Calculated properties

Task: estimate the DFT (LDA) result for KNa3Ga6 [I4mm] (-3% biaxial strain in the (001) plane).
Answer: mean in-plane stress, positive in tension -3.682 GPa

Q: What does MACE-MPA-0 (machine-learned potential) give for rhombohedral LaYAl₂O₆ [R32] (-2% biaxial strain parallel to (10-10))?
A: The mean in-plane stress, positive in tension is -8.417 GPa.

Q: What does PBE+D3(BJ) give for trigonal HfSeS [P-3m1] (-4.5% biaxial strain parallel to (0001))?
A: The mean in-plane stress, positive in tension is -7.693 GPa.

Task: estimate the DFT-r2SCAN result for Zr2TiGeO8 [Cm] (-3.6% biaxial strain in the (010) plane).
Answer: mean in-plane stress, positive in tension -14.12 GPa